Computed values

When the reaction HfCp(NMe2)3 → C11H22HfN3* + H* (by C-H scission; HfCp(NMe2)3 = (cyclopentadienyl)tris(dimethylamido)hafnium) at a full inhibitor layer of pyridine (bound by pyridine → pyridine*; 2.5 per nm²) on bare Ru(0001) (1.57 nm² cell) is calculated with r²SCAN+rVV10 (remark: an unconfirmed saddle), the Bader charge of the reacting Ru atom at the transition state is 0.04 e, the Bader charge of the reacting C atom at the transition state is 0.60 e and the Bader charge of the reacting H atom at the transition state is -0.23 e.